Simulation summary

| compound | case | method | closest zirconium–germanium distance, charge state 0 [Å] | Zr dopant offset from the lattice site at q = 0 [Å] |
|---|---|---|---|---|
| zinc-blende GeSi | Zr dopant on a Si site (Zr(Si)) | HSE | 2.54 | 1.06 |